Relaxed structures from a DFT study of CH2OH adsorbed on Mo(110) precovered with 2.9 (CH3)3CN per nm²

They can include metastable forms and reference structures, such as a clean host or a free molecule. Learned potentials proposed many of the starting structures, and made any amorphous part.

A slab (C21H48Mo100N5O), relaxed in rev-vdW-DF2 with the first 50 atoms held:
175
Lattice="13.6343 0 0 -4.5448 12.8545 0 0 0 25" pbc="T T F"
Mo 0 0 6
Mo 2.727 0 6
Mo 5.454 0 6
Mo 8.181 0 6
Mo 10.907 0 6
Mo -0.909 2.571 6
Mo 1.818 2.571 6
Mo 4.545 2.571 6
Mo 7.272 2.571 6
Mo 9.998 2.571 6
Mo -1.818 5.142 6
Mo 0.909 5.142 6
Mo 3.636 5.142 6
Mo 6.363 5.142 6
Mo 9.089 5.142 6
Mo -2.727 7.713 6
Mo 0 7.713 6
Mo 2.727 7.713 6
Mo 5.454 7.713 6
Mo 8.181 7.713 6
Mo -3.636 10.284 6
Mo -0.909 10.284 6
Mo 1.818 10.284 6
Mo 4.545 10.284 6
Mo 7.272 10.284 6
Mo 0.909 1.286 8.226
Mo 3.636 1.286 8.226
Mo 6.363 1.286 8.226
Mo 9.089 1.286 8.226
Mo 11.816 1.286 8.226
Mo 0 3.856 8.226
Mo 2.727 3.856 8.226
Mo 5.454 3.856 8.226
Mo 8.181 3.856 8.226
Mo 10.907 3.856 8.226
Mo -0.909 6.427 8.226
Mo 1.818 6.427 8.226
Mo 4.545 6.427 8.226
Mo 7.272 6.427 8.226
Mo 9.999 6.427 8.226
Mo -1.818 8.998 8.226
Mo 0.909 8.998 8.226
Mo 3.636 8.998 8.226
Mo 6.363 8.998 8.226
Mo 9.089 8.998 8.226
Mo -2.727 11.569 8.226
Mo 0 11.569 8.226
Mo 2.727 11.569 8.226
Mo 5.454 11.569 8.226
Mo 8.181 11.569 8.226
Mo 0.006 0.011 10.441
Mo 0.918 5.124 10.39
Mo 9.079 5.145 10.435
Mo 6.374 5.166 10.432
Mo -2.723 7.7 10.413
Mo 5.447 7.696 10.444
Mo 4.566 10.293 10.432
Mo -1.82 12.839 10.445
Mo 6.374 12.838 10.446
Mo 3.639 12.853 10.446
Mo 5.463 0.007 10.451
Mo 1.827 2.566 10.477
Mo 4.562 2.566 10.478
Mo 7.27 2.576 10.459
Mo 10.004 2.557 10.463
Mo 12.72 2.562 10.469
Mo -1.807 5.141 10.453
Mo 3.636 5.137 10.471
Mo 0.005 7.708 10.486
Mo 2.722 7.727 10.469
Mo 8.173 7.716 10.47
Mo -0.902 10.277 10.484
Mo 1.823 10.289 10.489
Mo 7.265 10.29 10.479
Mo 9.999 10.279 10.472
Mo 0.994 1.214 12.601
Mo 6.415 1.245 12.635
Mo 9.099 1.31 12.573
Mo 5.436 3.844 12.62
Mo 0.032 3.851 12.636
Mo 2.639 3.89 12.618
Mo 8.236 3.869 12.598
Mo 10.912 3.876 12.621
Mo 1.801 6.35 12.626
Mo -0.911 6.436 12.573
Mo 4.598 6.368 12.598
Mo 10.025 6.42 12.595
Mo 3.661 8.983 12.625
Mo 9.158 8.971 12.558
Mo 2.702 11.548 12.586
Mo -2.758 11.59 12.642
Mo 5.424 11.614 12.61
Mo 3.664 1.289 12.656
Mo 11.859 1.314 12.66
Mo 7.268 6.435 12.656
Mo 0.976 8.929 12.729
Mo -1.803 8.978 12.659
Mo 6.36 9.042 12.655
Mo -0.004 11.517 12.663
Mo 8.184 11.594 12.675
N 5.085 2.235 13.932
N 12.257 2.976 13.945
N 2.444 7.854 13.944
N 6.781 10.653 13.949
N -1.437 10.599 13.955
C 8.565 5.574 14.347
H 8.51 4.531 14.754
H 9.523 5.997 14.753
O 7.435 6.302 14.96
H 4.787 7.069 14.981
H 3.682 5.644 15.058
H 7.737 7.22 15.137
C 5.093 2.342 15.422
C 12.311 3.053 15.436
H 5.683 4.455 15.391
H -0.663 5.133 15.408
C 2.699 7.558 15.396
H 10.221 9.422 15.41
C -1.499 10.479 15.441
C 6.734 10.755 15.441
H 4.557 11.002 15.43
H 5.461 12.519 15.449
H 8.015 12.515 15.45
H 0.172 1.462 15.523
H 3.275 3.532 15.502
H 1.355 5.862 15.505
C 3.912 6.626 15.504
H -1.998 8.348 15.479
H 0.288 9.293 15.459
H 5.12 0.177 15.647
H 2.984 1.783 15.58
H 0.846 3.109 15.574
H 7.03 3.304 15.609
H 11.219 4.934 15.62
H 6.024 8.694 15.622
H -3.012 12.041 15.606
H 6.724 0.93 15.696
H 11.195 1.212 15.737
H 10.18 2.666 15.672
H 0.591 11.022 15.73
H 3.985 9.239 15.765
C -2.407 9.306 15.845
H 8.866 10.985 15.751
C 5.448 11.492 15.844
H -1.352 12.61 15.817
C 0.013 2.479 15.924
C 3.662 2.582 15.914
C 5.981 3.509 15.87
C -1.434 4.515 15.891
H 0.568 7.399 15.928
H 7.786 8.925 15.893
C 5.673 1.051 16.01
C 11.141 2.266 16.034
C 1.502 6.828 16.017
H 2.277 9.623 16.01
C -0.095 10.195 15.962
C 7.942 11.539 15.955
C -2.035 11.783 16.039
C 3.036 8.847 16.146
C 6.783 9.356 16.064
H 4.217 6.462 16.551
H -2.499 9.252 16.942
H 5.35 11.541 16.941
H 0.045 2.429 17.024
H 3.624 2.645 17.014
H 5.916 3.643 16.962
H -1.314 4.586 16.984
H -0.089 10.017 17.05
H 7.868 11.71 17.042
H 5.635 1.07 17.111
H 11.159 2.32 17.135
H 1.691 6.628 17.085
H -2.14 11.695 17.132
H 3.154 8.648 17.224
H 6.62 9.4 17.153

A slab (C21H48Mo100N5O), relaxed in rev-vdW-DF2 with the first 50 atoms held:
175
Lattice="13.6343 0 0 -4.5448 12.8545 0 0 0 25" pbc="T T F"
Mo 0 0 6
Mo 2.727 0 6
Mo 5.454 0 6
Mo 8.181 0 6
Mo 10.907 0 6
Mo -0.909 2.571 6
Mo 1.818 2.571 6
Mo 4.545 2.571 6
Mo 7.272 2.571 6
Mo 9.998 2.571 6
Mo -1.818 5.142 6
Mo 0.909 5.142 6
Mo 3.636 5.142 6
Mo 6.363 5.142 6
Mo 9.089 5.142 6
Mo -2.727 7.713 6
Mo 0 7.713 6
Mo 2.727 7.713 6
Mo 5.454 7.713 6
Mo 8.181 7.713 6
Mo -3.636 10.284 6
Mo -0.909 10.284 6
Mo 1.818 10.284 6
Mo 4.545 10.284 6
Mo 7.272 10.284 6
Mo 0.909 1.286 8.226
Mo 3.636 1.286 8.226
Mo 6.363 1.286 8.226
Mo 9.089 1.286 8.226
Mo 11.816 1.286 8.226
Mo 0 3.856 8.226
Mo 2.727 3.856 8.226
Mo 5.454 3.856 8.226
Mo 8.181 3.856 8.226
Mo 10.907 3.856 8.226
Mo -0.909 6.427 8.226
Mo 1.818 6.427 8.226
Mo 4.545 6.427 8.226
Mo 7.272 6.427 8.226
Mo 9.999 6.427 8.226
Mo -1.818 8.998 8.226
Mo 0.909 8.998 8.226
Mo 3.636 8.998 8.226
Mo 6.363 8.998 8.226
Mo 9.089 8.998 8.226
Mo -2.727 11.569 8.226
Mo 0 11.569 8.226
Mo 2.727 11.569 8.226
Mo 5.454 11.569 8.226
Mo 8.181 11.569 8.226
Mo 1.797 2.591 10.399
Mo 10.018 2.583 10.426
Mo 6.331 5.135 10.44
Mo 11.809 5.136 10.431
Mo 5.452 7.717 10.442
Mo -3.641 10.306 10.439
Mo 1.823 10.284 10.385
Mo 7.265 10.275 10.45
Mo 2.717 0.016 10.457
Mo 8.187 0.009 10.465
Mo -0.906 2.571 10.473
Mo 4.532 2.571 10.459
Mo 7.276 2.567 10.453
Mo 0.907 5.144 10.477
Mo 3.634 5.147 10.479
Mo 9.077 5.15 10.453
Mo 0.002 7.693 10.471
Mo 2.728 7.713 10.488
Mo 8.176 7.714 10.467
Mo 10.903 7.717 10.481
Mo -0.901 10.282 10.453
Mo 4.539 10.282 10.468
Mo 0.918 12.85 10.463
Mo 6.361 12.84 10.474
Mo 9.078 12.85 10.484
Mo 0.941 1.274 12.639
Mo 3.629 1.276 12.559
Mo 9.068 1.264 12.636
Mo 0.045 3.818 12.641
Mo 2.697 3.844 12.635
Mo 5.492 3.832 12.628
Mo 8.171 3.848 12.55
Mo 10.857 3.851 12.6
Mo 7.253 6.434 12.619
Mo -0.944 6.466 12.64
Mo 3.628 8.996 12.593
Mo 6.291 9.027 12.594
Mo -1.881 9.059 12.587
Mo 0.949 9.059 12.617
Mo -2.716 11.543 12.632
Mo 5.532 11.54 12.621
Mo 0.008 11.571 12.565
Mo 2.697 11.552 12.628
Mo 6.328 1.299 12.657
Mo 11.732 1.358 12.658
Mo 4.522 6.402 12.685
Mo 10.044 6.398 12.659
Mo 1.769 6.474 12.688
Mo 9.063 8.978 12.655
Mo 8.188 11.589 12.686
N 7.711 0.279 13.929
N 4.111 4.723 13.947
N 8.634 7.356 13.937
N 0.377 7.518 13.937
N -4.044 12.551 13.972
C 11.728 2.998 14.488
H 11.804 1.921 14.816
O -0.609 3.656 14.783
H -1.673 8.841 14.976
H 10.98 3.439 15.177
H 6.276 7.708 15.194
H -0.248 9.911 15.219
H -0.024 3.031 15.261
H -2.704 10.711 15.307
H 5.249 12.079 15.261
C 7.844 0.186 15.413
H 2.112 3.561 15.379
C 4.003 4.606 15.434
H 1.959 5.328 15.412
H 7.576 5.328 15.366
C 8.422 7.351 15.416
C 0.174 7.775 15.399
H 7.243 9.177 15.427
H 1.505 1.599 15.55
H 4.293 2.446 15.48
H -1.425 6.304 15.523
H 3.888 10.933 15.453
H -1.779 12.218 15.524
C -3.944 12.482 15.466
H 9.392 1.71 15.55
H 5.801 3.385 15.601
C -0.741 8.989 15.565
H 1.977 8.977 15.607
H 8.315 10.809 15.593
H 7.736 2.353 15.671
H 9.309 5.391 15.729
H 4.207 6.763 15.674
C 7.136 8.125 15.74
H 9.725 9.058 15.744
H 1.541 11.779 15.651
H 5.744 0.667 15.762
C 2.531 4.481 15.818
C -2.691 11.678 15.83
C 4.278 11.913 15.77
H 7.541 12.394 15.802
C 4.745 3.353 15.913
C 8.347 5.898 15.911
H 10.522 7.476 15.94
C 8.387 1.514 15.96
H 0.145 5.676 16.032
H 5.699 5.839 15.961
H 2.212 7.264 16.015
C 8.443 11.806 16.037
C 1.926 12.74 16.03
C 0.746 1.016 16.097
H -0.227 1.534 16.109
C 4.614 5.835 16.105
C -0.495 6.562 16.059
C 9.595 8.033 16.12
C 1.508 8.1 16.084
H -1.048 9.121 16.615
H 6.91 8.106 16.818
H 2.4 4.45 16.912
H -2.644 11.488 16.915
H 4.469 11.883 16.855
H 4.706 3.281 17.013
H 8.124 5.862 16.99
H 1.07 0.931 17.146
H 8.46 1.481 17.059
H -0.744 6.785 17.109
H 1.34 8.325 17.15
H 8.519 11.696 17.131
H 2.001 12.685 17.128
H 4.41 5.831 17.189
H 9.418 8.079 17.207

A slab (C21H48Mo100N5O), relaxed in rev-vdW-DF2 with the first 50 atoms held:
175
Lattice="13.6343 0 0 -4.5448 12.8545 0 0 0 25" pbc="T T F"
Mo 0 0 6
Mo 2.727 0 6
Mo 5.454 0 6
Mo 8.181 0 6
Mo 10.907 0 6
Mo -0.909 2.571 6
Mo 1.818 2.571 6
Mo 4.545 2.571 6
Mo 7.272 2.571 6
Mo 9.998 2.571 6
Mo -1.818 5.142 6
Mo 0.909 5.142 6
Mo 3.636 5.142 6
Mo 6.363 5.142 6
Mo 9.089 5.142 6
Mo -2.727 7.713 6
Mo 0 7.713 6
Mo 2.727 7.713 6
Mo 5.454 7.713 6
Mo 8.181 7.713 6
Mo -3.636 10.284 6
Mo -0.909 10.284 6
Mo 1.818 10.284 6
Mo 4.545 10.284 6
Mo 7.272 10.284 6
Mo 0.909 1.286 8.226
Mo 3.636 1.286 8.226
Mo 6.363 1.286 8.226
Mo 9.089 1.286 8.226
Mo 11.816 1.286 8.226
Mo 0 3.856 8.226
Mo 2.727 3.856 8.226
Mo 5.454 3.856 8.226
Mo 8.181 3.856 8.226
Mo 10.907 3.856 8.226
Mo -0.909 6.427 8.226
Mo 1.818 6.427 8.226
Mo 4.545 6.427 8.226
Mo 7.272 6.427 8.226
Mo 9.999 6.427 8.226
Mo -1.818 8.998 8.226
Mo 0.909 8.998 8.226
Mo 3.636 8.998 8.226
Mo 6.363 8.998 8.226
Mo 9.089 8.998 8.226
Mo -2.727 11.569 8.226
Mo 0 11.569 8.226
Mo 2.727 11.569 8.226
Mo 5.454 11.569 8.226
Mo 8.181 11.569 8.226
Mo 1.803 2.589 10.405
Mo 10.027 2.586 10.428
Mo 6.328 5.136 10.437
Mo 11.797 5.128 10.43
Mo 5.452 7.719 10.443
Mo -3.641 10.309 10.44
Mo 1.823 10.282 10.387
Mo 2.721 0.016 10.458
Mo 8.19 0.012 10.464
Mo 13.63 -0.001 10.487
Mo -0.902 2.571 10.456
Mo 4.532 2.572 10.463
Mo 7.278 2.565 10.457
Mo 0.906 5.144 10.481
Mo 3.635 5.147 10.482
Mo 9.076 5.147 10.455
Mo -0.001 7.69 10.469
Mo 2.729 7.711 10.489
Mo 8.175 7.716 10.467
Mo 10.902 7.722 10.481
Mo -0.897 10.281 10.452
Mo 4.538 10.279 10.467
Mo 7.267 10.277 10.453
Mo 0.922 12.849 10.465
Mo 6.359 12.838 10.472
Mo 8.157 3.845 12.537
Mo 0.954 1.27 12.649
Mo 3.641 1.277 12.56
Mo 9.073 1.266 12.648
Mo 11.719 1.347 12.629
Mo 0.005 3.804 12.601
Mo 2.688 3.842 12.646
Mo 5.489 3.83 12.628
Mo 10.883 3.896 12.631
Mo 7.248 6.436 12.612
Mo 10.033 6.425 12.645
Mo -0.943 6.469 12.63
Mo 3.627 8.996 12.591
Mo 6.294 9.035 12.6
Mo -1.877 9.066 12.588
Mo 0.95 9.052 12.623
Mo -2.692 11.537 12.628
Mo 5.539 11.546 12.613
Mo 0.016 11.569 12.57
Mo 2.703 11.553 12.63
Mo 6.334 1.294 12.663
Mo 4.523 6.4 12.688
Mo 1.765 6.45 12.684
Mo 9.061 8.99 12.656
Mo 8.205 11.601 12.698
N 7.726 0.272 13.944
N 4.112 4.722 13.948
N 8.618 7.372 13.936
N 0.379 7.501 13.929
N -3.995 12.531 13.968
C 12.068 3.017 14.377
H 12.031 1.979 14.8
H -0.621 3.472 14.774
O 10.983 3.813 14.972
H -1.695 8.782 14.972
H 10.207 3.212 15.058
H 6.263 7.812 15.17
H 7.523 5.343 15.305
H -0.275 9.841 15.28
H 5.205 11.968 15.303
C 7.826 0.137 15.427
H 2.13 3.534 15.408
C 4.021 4.612 15.437
H 1.972 5.298 15.445
C 8.392 7.356 15.414
C 0.148 7.703 15.394
H -2.93 10.588 15.42
H 3.802 10.866 15.432
H 1.993 1.396 15.498
H 4.37 2.462 15.492
H -1.471 6.244 15.457
H 7.3 9.229 15.454
H -1.788 11.949 15.515
C -3.881 12.54 15.462
H 5.855 3.439 15.592
C -0.775 8.908 15.584
H 1.475 11.79 15.594
H 9.453 1.536 15.702
H 7.831 2.307 15.697
H 4.165 6.777 15.662
C 7.135 8.176 15.737
H 1.935 8.911 15.672
H 8.138 11.104 15.721
H 5.738 0.684 15.756
H 0.284 1.826 15.783
C 2.556 4.454 15.838
H 9.24 5.39 15.76
H 9.712 9.027 15.81
C 4.215 11.825 15.782
H 7.613 12.798 15.808
C 4.802 3.382 15.916
H 0.109 5.568 15.892
H 5.688 5.901 15.927
C 8.273 5.899 15.892
H 10.495 7.429 15.937
C -2.763 11.575 15.87
C 1.057 1.072 15.98
C 8.403 1.427 16.03
C -0.527 6.457 15.987
H 2.179 7.189 16.032
C 1.887 12.724 16.012
C 4.607 5.863 16.091
C 1.466 8.016 16.113
C 9.576 7.99 16.141
C 8.423 12.104 16.084
H -1.104 9.005 16.631
H 6.891 8.14 16.811
H 2.442 4.42 16.934
H 4.374 11.765 16.871
H 4.776 3.315 17.016
H 7.997 5.858 16.958
H -2.72 11.464 16.966
H 1.225 1.035 17.069
H 8.393 1.386 17.13
H -0.755 6.609 17.055
H 1.938 12.631 17.108
H 4.423 5.86 17.178
H 9.401 7.992 17.229
H 1.278 8.207 17.182
H 8.498 12.07 17.183

A slab (C21H48Mo100N5O), relaxed in rev-vdW-DF2 with the first 50 atoms held:
175
Lattice="13.6343 0 0 -4.5448 12.8545 0 0 0 25" pbc="T T F"
Mo 0 0 6
Mo 2.727 0 6
Mo 5.454 0 6
Mo 8.181 0 6
Mo 10.907 0 6
Mo -0.909 2.571 6
Mo 1.818 2.571 6
Mo 4.545 2.571 6
Mo 7.272 2.571 6
Mo 9.998 2.571 6
Mo -1.818 5.142 6
Mo 0.909 5.142 6
Mo 3.636 5.142 6
Mo 6.363 5.142 6
Mo 9.089 5.142 6
Mo -2.727 7.713 6
Mo 0 7.713 6
Mo 2.727 7.713 6
Mo 5.454 7.713 6
Mo 8.181 7.713 6
Mo -3.636 10.284 6
Mo -0.909 10.284 6
Mo 1.818 10.284 6
Mo 4.545 10.284 6
Mo 7.272 10.284 6
Mo 0.909 1.286 8.226
Mo 3.636 1.286 8.226
Mo 6.363 1.286 8.226
Mo 9.089 1.286 8.226
Mo 11.816 1.286 8.226
Mo 0 3.856 8.226
Mo 2.727 3.856 8.226
Mo 5.454 3.856 8.226
Mo 8.181 3.856 8.226
Mo 10.907 3.856 8.226
Mo -0.909 6.427 8.226
Mo 1.818 6.427 8.226
Mo 4.545 6.427 8.226
Mo 7.272 6.427 8.226
Mo 9.999 6.427 8.226
Mo -1.818 8.998 8.226
Mo 0.909 8.998 8.226
Mo 3.636 8.998 8.226
Mo 6.363 8.998 8.226
Mo 9.089 8.998 8.226
Mo -2.727 11.569 8.226
Mo 0 11.569 8.226
Mo 2.727 11.569 8.226
Mo 5.454 11.569 8.226
Mo 8.181 11.569 8.226
Mo 0.014 0.014 10.437
Mo 4.525 2.583 10.388
Mo 9.98 2.57 10.41
Mo 0.893 5.135 10.448
Mo 0.008 7.721 10.448
Mo 9.974 10.288 10.45
Mo 5.444 0.001 10.46
Mo 10.919 0.008 10.466
Mo 1.827 2.574 10.451
Mo 7.261 2.574 10.457
Mo 12.716 2.57 10.457
Mo -1.817 5.135 10.476
Mo 3.616 5.135 10.47
Mo 6.359 5.152 10.473
Mo 9.079 5.15 10.483
Mo -2.715 7.714 10.465
Mo 2.723 7.712 10.474
Mo 5.446 7.708 10.451
Mo 8.171 7.734 10.45
Mo -0.927 10.292 10.462
Mo 1.822 10.278 10.458
Mo 4.563 10.284 10.453
Mo 7.277 10.289 10.471
Mo -1.822 12.846 10.469
Mo 3.649 12.844 10.46
Mo 6.312 1.321 12.531
Mo 0.836 1.323 12.583
Mo 3.623 1.316 12.629
Mo 9.068 1.34 12.616
Mo 11.819 1.266 12.559
Mo 0.042 3.834 12.638
Mo 5.412 3.824 12.635
Mo 8.212 3.839 12.644
Mo 2.717 3.875 12.595
Mo 10.902 3.878 12.625
Mo 4.567 6.436 12.588
Mo 9.908 6.481 12.592
Mo 3.634 8.948 12.649
Mo -1.821 8.981 12.574
Mo 0.843 9.028 12.627
Mo 9.096 8.996 12.627
Mo 0.044 11.558 12.645
Mo 2.727 11.63 12.625
Mo 5.367 11.553 12.637
Mo -0.933 6.4 12.682
Mo 1.802 6.445 12.653
Mo 7.26 6.405 12.692
Mo 6.34 9 12.681
Mo -2.717 11.611 12.661
Mo 8.179 11.576 12.661
N 6.771 4.744 13.946
N 2.175 8.102 13.945
N -1.282 12.558 13.943
N -1.333 4.722 13.954
N 7.722 9.992 13.96
C 4.214 12.16 14.46
H 3.119 11.994 14.695
O 8.932 0.757 14.805
H 9.849 0.862 15.136
H 4.731 11.582 15.246
H 10.526 3.143 15.278
H 9.946 9.442 15.341
H 5.195 0.901 15.434
H 12.138 2.385 15.429
H 5.155 3.049 15.393
C -1.451 4.566 15.435
C 6.672 4.611 15.437
C 2.195 8.115 15.437
H 8.919 11.938 15.424
C -1.255 12.679 15.432
H 1.403 0.921 15.483
H 2.845 1.968 15.484
H 7.636 2.652 15.504
H 4.486 4.693 15.502
H 10.334 5.705 15.526
H 0.162 7.332 15.533
H 3.913 9.434 15.477
C 7.841 10.028 15.454
H 8.753 4.04 15.633
H 2.507 5.952 15.56
H 3.993 6.928 15.565
H 8.826 8.095 15.607
H 6.222 8.585 15.601
H 0.8 11.996 15.645
H 0.523 3.687 15.678
H 6.096 6.673 15.738
H 0.275 9.09 15.675
H 2.341 10.267 15.656
H -1.247 10.521 15.704
H 7.175 12.087 15.693
C 11.508 3.223 15.773
C 5.306 4.045 15.841
H 0.503 5.454 15.835
H 7.853 6.388 15.802
H -1.843 6.692 15.773
H -2.859 11.263 15.777
C 4.736 0.02 15.911
C 2.433 1.021 15.872
C 7.764 3.659 15.927
C 2.956 6.884 15.936
C 9.027 9.143 15.867
C 2.914 9.371 15.933
C 8.058 11.471 15.929
C 11.335 5.716 15.994
C 0.759 8.144 15.966
C -0.055 4.542 16.068
C 6.872 5.977 16.082
C 6.566 9.494 16.112
H 5.761 10.236 16.064
C -1.809 11.398 16.058
H 11.36 3.133 16.862
H 5.244 3.942 16.937
H 4.764 0.152 17.005
H 2.384 1.083 16.972
H 7.739 3.581 17.027
H 2.982 6.849 17.038
H 9.207 9.209 16.953
H 3.027 9.349 17.029
H 8.227 11.502 17.018
H 11.209 5.623 17.085
H 0.741 8.061 17.065
H -0.131 4.444 17.163
H 6.82 5.909 17.181
H 6.744 9.258 17.174
H -1.748 11.441 17.158
